Compound	System	Theory	Remark	Result
ε-silver vanadium oxide	Si-for-vanadium substitution (Si(V)), on the 4i (0.37, 0, 0.58) site	HSE	-	(+/2+) CTL above the VBM 0.20 eV; (+/2+) CTL below the CBM 1.69 eV; (-/+) CTL above the VBM 1.00 eV; (-/+) CTL below the CBM 0.89 eV
4H-silicon carbide	H-for-C substitution (H(C)), Wyck. 2a, frac. coords. 0 0 0.19	r²SCAN with HSE06 band edges	further charges may be stable	N_unpaired (q = +3) 0.00; N_unpaired (q = +1) 0.00; N_unpaired (q = 0) 1; N_unpaired (q = -1) 0.00